- Cu2CdO4 in I41/amd: r2SCAN+U net magnetization 0.00 μB/atom
- Cu2S in P43212: HSE06 net magnetization 0.00 μB/atom
- Cs3Nd(PO4)2 in P-3m1: r2SCAN (remark: 4f moments left out) net magnetization 0.00 μB/atom
- Sr2CdBr6 in P2_1/c: r2SCAN+rVV10 net magnetization 0.00 μB/atom
- NaInSe2 in Fd-3m: r2SCAN+rVV10 net magnetization 0.00 μB/atom
- ErOBr in P4/nmm: HSE06+D3 (remark: 4f moments left out) net magnetization 0.00 μB/atom
- Cs4Rb2O in P2_1/m: r2SCAN net magnetization 0.00 μB/atom
- YMg2Cr3S8 in R-3m: r2SCAN net magnetization 0.00 μB/atom